DFT results

MgAl2O4 spinel (Fd-3m), -1.5% biaxial strain in the (001) plane, other dimensions held by PBEsol+D3 => energy relative to the unstrained cell 5.535 meV/atom, mean in-plane stress, positive in tension -6.457 GPa
Mo4MnFeB4 (P4/m, no. 83), +3% (001) biaxial strain by SevenNet-0 (machine-learned potential) => energy relative to the unstrained cell 17.60 meV/atom, mean in-plane stress, positive in tension 9.395 GPa
LaIr3 (R-3m), +1.6% biaxial strain in the (0001) plane by GGA-PBEsol => energy relative to the unstrained cell 10.25 meV/atom, mean in-plane stress, positive in tension 5.496 GPa
SnSi11 (Cm, no. 8), +3% (001) biaxial strain by GGA-PBEsol => energy relative to the unstrained cell 18.15 meV/atom, mean in-plane stress, positive in tension 4.397 GPa
CuAu-ordered GaP0.5As0.5 (P-4m2, no. 115), -3% (001) biaxial strain by SevenNet-0 (machine-learned potential) => energy relative to the unstrained cell 11.73 meV/atom, mean in-plane stress, positive in tension -2.859 GPa
Sr2HfTiO6 (P4/mmm, no. 123), uniaxially strained by +0.5% along [100] by GGA-PBEsol => energy relative to the unstrained cell 0.228 meV/atom, uniaxial stress, positive in tension 1.286 GPa
FeNiB2 (Pmn21), +2% biaxial strain in the (001) plane, other dimensions held by LDA => energy relative to the unstrained cell 13.02 meV/atom, mean in-plane stress, positive in tension 13.26 GPa
ordered Sn0.2Si0.8C (P3m1, no. 156), -0.75% (0001) biaxial strain by GFN1-xTB (tight binding) => energy relative to the unstrained cell 2.054 meV/atom, mean in-plane stress, positive in tension -3.798 GPa
ordered InP0.25As0.75 (R3m, no. 160), (0001) biaxial strain, ε∥ = +4.5%, ε⊥ = 0 by GGA-PBEsol => energy relative to the unstrained cell 43.11 meV/atom, mean in-plane stress, positive in tension 5.049 GPa
CdMgGa4O8 (F-43m, no. 216), +1% (001) biaxial strain by GGA-PBEsol => energy relative to the unstrained cell 1.050 meV/atom, mean in-plane stress, positive in tension 1.663 GPa
HgZn4Se4Te (Imm2), -2.4% biaxial strain in the (001) plane by PET-OMAD-S (machine-learned potential) => energy relative to the unstrained cell 5.719 meV/atom, mean in-plane stress, positive in tension -1.588 GPa
t-ZrO2, +1.5% shear, axes [001] and [100] by GGA-PBE => energy relative to the unstrained cell 0.091 meV/atom, shear stress 0.184 GPa
orthorhombic SiS2, +0.8% (001) biaxial strain by SevenNet-0+D3(BJ) (machine-learned potential) => energy relative to the unstrained cell 0.256 meV/atom, mean in-plane stress, positive in tension 0.207 GPa
Si5C3 (Pm, no. 6), +2% strain along the [100] axis, no transverse cell relaxation by PET-MAD-S 1.6 (machine-learned potential) => energy relative to the unstrained cell 4.830 meV/atom, uniaxial stress, positive in tension 6.189 GPa
ordered RuGe0.5Si0.5 (P2_1, no. 4), uniaxially strained by +0.75% along [010] by PET-OMat-S (machine-learned potential) => energy relative to the unstrained cell 0.295 meV/atom, uniaxial stress, positive in tension 0.932 GPa
Ca2PbF6 (P-3m1, no. 164), (11-20) biaxial strain, ε∥ = +1%, ε⊥ = 0 by GGA-PBE => energy relative to the unstrained cell 1.463 meV/atom, mean in-plane stress, positive in tension 1.550 GPa
VTa2NbO8 (Cmmm, no. 65), -1% (010) biaxial strain by CHGNet 0.3.0 (machine-learned potential) => energy relative to the unstrained cell 2.808 meV/atom, mean in-plane stress, positive in tension -3.866 GPa
BaSrTi2O6 (Pm, no. 6), -1.2% (001) biaxial strain by rigid-ion Morse (force field) (remark: doubtful) => energy relative to the unstrained cell 2.662 meV/atom, mean in-plane stress, positive in tension -2.944 GPa
Ba2BiTaO6 (Pmm2, no. 25), (100) biaxial strain, ε∥ = +4.5%, ε⊥ = 0 by GGA-PBE => energy relative to the unstrained cell 22.51 meV/atom, mean in-plane stress, positive in tension 4.017 GPa
Mn4AuZn3 (P4/mmm), +1% uniaxial strain along [100] by MACE-MPA-0 (machine-learned potential) => energy relative to the unstrained cell -0.024 meV/atom, uniaxial stress, positive in tension -0.055 GPa
ordered Hg0.5Zn0.5S (Cm, no. 8), +1.5% (010) biaxial strain by SevenNet-l3i5 (machine-learned potential) => energy relative to the unstrained cell 2.833 meV/atom, mean in-plane stress, positive in tension 1.295 GPa
OsRuAs4 (P2/m, no. 10), uniaxially strained by +1.5% along [001] by GGA-PBE => energy relative to the unstrained cell 4.059 meV/atom, uniaxial stress, positive in tension 5.084 GPa
GaAlNP (P3m1, no. 156), uniaxially strained by +3% along [0001] by LDA => energy relative to the unstrained cell 9.476 meV/atom, uniaxial stress, positive in tension 6.935 GPa
InGaO3 (R32, no. 155), (0001) biaxial strain, ε∥ = -2.25%, ε⊥ = 0 by PET-OMat-S (machine-learned potential) => energy relative to the unstrained cell 17.05 meV/atom, mean in-plane stress, positive in tension -10.98 GPa
HfNbO4 (Pmmn, no. 59), +1% (001) biaxial strain by GGA-PBE => energy relative to the unstrained cell 3.800 meV/atom, mean in-plane stress, positive in tension 5.332 GPa
orthorhombic ZnGeN2, +3% strain along the [010] axis, no transverse cell relaxation by CHGNet 0.3.0 (machine-learned potential) => energy relative to the unstrained cell 6.876 meV/atom, uniaxial stress, positive in tension 5.899 GPa
ordered Sn0.25Si0.75 (P-4m2, no. 115), -3% (001) biaxial strain by LDA => energy relative to the unstrained cell 18.14 meV/atom, mean in-plane stress, positive in tension -4.126 GPa
LiCaMg2 (P4/mmm, no. 123), +3.6% (001) biaxial strain by PBE+D3(BJ) (remark: doubtful) => energy relative to the unstrained cell 9.366 meV/atom
Hf2Sn2S7Se (Cm, no. 8), +1% (001) biaxial strain by GGA-PBEsol => energy relative to the unstrained cell 1.239 meV/atom, mean in-plane stress, positive in tension 0.924 GPa
Hf2NbN3 (I4/mmm, no. 139), +2.4% strain along the [001] axis, no transverse cell relaxation by MACE-MPA-0 (machine-learned potential) => energy relative to the unstrained cell 9.548 meV/atom, uniaxial stress, positive in tension 10.49 GPa
Sn3S2Se (C2/m), +1% uniaxial strain along [001] by rev-vdW-DF2 => energy relative to the unstrained cell 0.430 meV/atom, uniaxial stress, positive in tension 0.589 GPa
NiSi2 (Fm-3m), +3% uniaxial strain along [001], other dimensions held by GFN1-xTB (tight binding) => energy relative to the unstrained cell 3.310 meV/atom, uniaxial stress, positive in tension 2.292 GPa